Simulation summary

SiClBr⁺ formation from gas-phase SiFClBr (e⁻ + SiFClBr → SiClBr⁺ + F + 2e⁻) / r2SCAN-D4//ωB97X-D3(BJ) (remark: not checked against measurements) / thermochemical threshold Eth(0 K) 14.04 eV
gas-phase dissociative ionization e⁻ + CH2(SiMe3)2 → (CH3)3SiCHSi(CH3)3⁺ (rearranged) + H + 2 e⁻, parent molecule: bis(trimethylsilyl)methane / CCSD(T)//ωB97X-D3(BJ) (remark: not checked against measurements) / thermochemical threshold Eth(0 K) 10.35 eV
InGaZnO4 with an amorphous structure, Ga atom (bonded to 4 O at 1.78 to 1.90 Å), defect-free, quenched sample 8 / r2SCAN (remark: such values missed their lab check; a learned potential made the glass) / nuclear quadrupole coupling constant C_Q of ⁷¹Ga 23.0 MHz / electric field gradient asymmetry parameter 0.24
the gas-phase oxidative addition CoCp(CO) + HCl → CoHCpCl(CO) / collision-limit rate theory on ωB97M-V//ωB97X-D3(BJ) (remark: this method missed its lab check on rates; no saddle was found, and the real rate may be far lower; a species has a lower, rearranged form; one step's saddle wasn't found in DFT; needs a change of spin, so may be far slower; may be far slower at low pressure) / log10 of an upper bound on the reaction probability per collision (200 °C, singlet path, high-pressure limit) -0.2 / log10 of an upper bound on the reaction probability per collision (300 °C, singlet path, high-pressure limit) -0.7 / log10 of an upper bound on the reaction probability per collision (400 °C, singlet path, high-pressure limit) -1.2
Si–Si bond rupture on H₂O attack in aqueous medium (silicon represented by the cluster Si(OH)3–SiH3), 3 further explicit waters, in pure water, associative path / DLPNO-CCSD(T)/CBS//B3LYP-D4 plus ωB97M-V/SMD solvation (remark: this method missed its lab check) / free energy of the pre-reaction complex with respect to the isolated reactants at 25 °C 13.2 kJ/mol / free energy of the Si–O bond-forming transition state TS1 relative to the isolated reactants at 25 °C 59.6 kJ/mol / G(first intermediate, adduct) − G(separated reactants) at 25 °C 50.5 kJ/mol / ΔG(TS2) vs. separated reactants (Si-Si breaks, H transfer, 25 °C) 111.8 kJ/mol / Gibbs energy of the 2nd intermediate with respect to the infinitely separated reactants at 25 °C (bond ruptured, new group attached to the centre) 86.1 kJ/mol / Gibbs free energy change at 25 °C from the separated reactants to the third transition state (3 H transfers) 85.9 kJ/mol
Ta(NMe2)5 adsorbed on Si(111), with one H on each top Si atom, coverage 0.87 per nm², intact / HSE06-D3//r2SCAN+rVV10 (remark: not checked against measurements) / adsorbate binding energy Eb (more negative = stronger binding) -0.77 eV
TiO2(101) (anatase, clean surface), ordered monolayer of the carboxylic acid C5H10O2 (R-COOH → RCOO* + H*, R = butyl, H* on a surface anion), 5.17 molecules per nm², 2 per cell / BEEF-vdW on rev-vdW-DF2 geometries (remark: not checked against measurements; protons moved, so the layer isn't quite the equation's product) / energy of reaction per attached molecule starting from the unfunctionalised substrate and the gas (negative if downhill) -1.10 eV
InAs in F-43m, interstitial helium at a (110) antiphase domain boundary, after sliding sideways from the ideal structure, charge 0 / HSE06 on r2SCAN geometries (remark: not checked against measurements) / segregation energy for the most stable site in the planar fault, with negative values meaning binding -0.011 eV / minimum segregation energy among sites near the fault, negative if attractive -0.037 eV
a-Al2O3 (7.2 OH/nm²), reaction Ta(NMe2)5 → Ta(NMe2)4* + NMe2* (Ta(NMe2)5 = pentakis(dimethylamido)tantalum), 1.11 nm² cell / optB88-vdW//r2SCAN+rVV10 (remark: r2SCAN+rVV10 missed its lab check on barriers; a higher saddle may lie on the way; a lower path may exist; crowded by its periodic images; includes a rearrangement of the surface; one patch of a glass that a learned potential made; other bonds change too; the slab has a lower form) / ETS − EIS, with the adsorbed state as initial state (IS) 2.86 eV
the gas-phase dissociative ionization e⁻ + CF3OCF=CF2 → CF3OCCF2⁺ + F + 2 e⁻, parent molecule: perfluoro(methyl vinyl ether) / r2SCAN-D4//ωB97X-D3(BJ) / thermochemical threshold Eth(0 K) 14.00 eV
SiCl2OCH(CH2N(CH3)2)(CH3) on the Ni-terminated δ-Ni2Si(100) surface (b < a < c) / rev-vdW-DF2 / O–Si bond distance in the adsorbate 1.66 angstrom / longest silicon-chlorine bond length in the adsorbate 2.22 angstrom
unimolecular decomposition SiOCl⁻ → O + SiCl⁻ in vacuum / ωB97M-V//ωB97X-D3(BJ) (remark: not checked against measurements) / ΔE_diss(0 K) 7.66 eV
BN in F-43m, Ge on B's site / r2SCAN / number of unpaired electrons (q = +1) 0.0 / number of unpaired electrons (q = 0) 1
hydroxylated monoclinic HfO2(-111), with 2.3 terminal OH, 2.3 bridging OH and 2.3 H2O per nm², reaction O-H* + SiMe3(NMe2) → O-SiMe3* + HNMe2 (first ligand exchange), 1.31 nm² cell / RPBE//r2SCAN+rVV10 (remark: r2SCAN+rVV10 missed its lab check on barriers; a higher saddle may lie on the way; a lower path may exist) / E(TS) − E(adsorbed reactants) 0.61 eV / TS energy relative to isolated reactants 1.10 eV
Pt in place of one Mo atom 3.1 Å below the Si-terminated tetragonal MoSi2(112) surface / rev-vdW-DF2 (remark: this method missed its lab check on pure metals) / formation energy of substitutional Pt on the Mo site (referenced to the elemental solids) 0.91 eV / impurity segregation energy, E(this site) − E(same site type 5.0 Å deep) -0.38 eV
protolytic elimination of HBr from SiBr4 + HI to form SiBr3I in the gas phase / transition-state theory with Eckart tunneling on PBE0-D3(BJ)//ωB97X-D3(BJ) (remark: the same calculation in ωB97M-V missed its lab check on rates) / base-10 logarithm of the limiting high-pressure rate constant k∞ in cm³ molecule⁻¹ s⁻¹ at 100 °C -34.6 / base-10 logarithm of the limiting high-pressure rate constant k∞ in cm³ molecule⁻¹ s⁻¹ at 200 °C -30.0 / base-10 logarithm of the limiting high-pressure rate constant k∞ in cm³ molecule⁻¹ s⁻¹ at 300 °C -26.9 / base-10 logarithm of the limiting high-pressure rate constant k∞ in cm³ molecule⁻¹ s⁻¹ at 400 °C -24.7
single Ir adatom on Ir(111) with 25% of the surface-layer atoms replaced by Pt / transition-state theory on RPBE with r2SCAN+rVV10's prefactor (remark: not checked against measurements; the added element's arrangement is assumed) / per-path rate constant for hopping in the lowest-barrier direction at 25 °C 0.0043 s⁻¹ / per-path rate constant for hopping in the lowest-barrier direction at 100 °C 4.1 s⁻¹ / per-path rate constant for hopping in the lowest-barrier direction at 250 °C 9900 s⁻¹ / per-path rate constant for hopping in the lowest-barrier direction at 400 °C 750000 s⁻¹
CuAu-I ordered In0.5Ga0.5As, complex of an interstitial H atom and an As vacancy defect, In and Ga in alternate (001) planes (the real alloy is mostly random), charge 0, atom: Ga with 1 H at 1.57 Å and 3 As at 2.46 Å, 1.6 Å from the defect / HSE06 ΔSCF on r2SCAN geometries (remark: such values missed their lab check, which had only other elements; one k-point can split like atoms by about 0.3 eV) / ΔEB(Ga 2p) relative to the perfect crystal -0.41 eV
gaseous [Ge(OiPr)2]2 / PBE0-D3(BJ) / dipole moment μ 0.00 D / energy of the highest occupied molecular orbital -6.40 eV / computed H-L gap 5.84 eV / zero-point energy (ZPE) 1035.2 kJ/mol / standard entropy S° at 298 K 699 J/(mol K) / harmonic wavenumber of the strongest infrared band 581 1/cm
w-AlN:B with B at 8.33% of cation sites, stress-free, one quasi-random Al44B4N48 cell, lowest unconstrained path found for polarization reversal in 48 formula units / HSE06 on r2SCAN+rVV10 geometries / computed band gap (at the transition state) 5.22 eV
BO(a) → B(a) + O(a) dissociation step on the Al-terminated (001) facet of θ-CuAl2 / harmonic transition-state theory on RPBE//rev-vdW-DF2 / log10 of the rate constant of the forward reaction in s⁻¹ at 200 °C 4.5 / log10 of the rate constant of the forward reaction in s⁻¹ at 300 °C 5.9 / log10 of the rate constant of the forward reaction in s⁻¹ at 400 °C 6.9 / log10 of the reverse rate constant in s⁻¹ at 300 °C, per site at unit coverages -0.3
In-Ga-Zn oxide (amorphous, 2:1:2 metal atomic ratio), O atom (bonded to 2 In and 2 Zn; 3.37 Å from the defect) at interstitial H (charge -1; as H on metal; nearest metals Zn at 1.6 Å, Ga at 1.8 Å, In at 3.0 Å, Zn at 3.5 Å and In at 3.5 Å) / r2SCAN (remark: not checked against measurements; a learned potential made the glass; usually not the lowest form at this charge; includes a lasting rearrangement of the glass; without the cell's charged background, about 0.2 eV higher per unit of positive charge; with the core hole its sign may differ) / initial-state O 1s core-level binding energy shift relative to the O average in the defect-free film 0.12 eV / defect-induced initial-state shift in the O 1s binding energy of the same atom 0.03 eV
reaction Co(CH2CHCH2)* → Co* + CH2CHCH2* on Co/Si-terminated CoSi(100) precovered with 8.5 SiCl per nm², 1.17 nm² cell / harmonic transition-state theory on RPBE//rev-vdW-DF2 (remark: the search may have missed a lower arrangement of the layer; a lower path may have been missed; no saddle, and the path may rise further) / log10 of the rate constant of the forward reaction in s⁻¹ at 200 °C 9.3 / log10 of the rate constant of the forward reaction in s⁻¹ at 300 °C 10.1 / log10 of the rate constant of the forward reaction in s⁻¹ at 400 °C 10.6
aqueous conversion of [Ru(C10H12N2O8)(H2O)]⁻ (octahedral, doublet, ligand bound by 2 amine N and 3 carboxyl O) to [Ru(C10H12N2O8)(H2O)2]⁻ (octahedral, doublet, ligand bound by 2 amine N and 2 carboxyl O), balanced by liquid water; ligand, in any protonation state: ethylenediaminetetraacetate / ωB97M-V/SMD//B3LYP-D4 with no outer waters (remark: not checked against measurements) / standard free energy change ΔG° at 25 °C 32.7 kJ/mol